First-principles data

Crystal & Space group & System & Theory & Calculated least direct gap [eV] & Density [g/cm³] \\
\hline
Ag$_2$HgSiTe$_2$Se$_2$ & P1, No. 1 & spin polarization neglected & HSEsol & 1.31 & 6.43 \\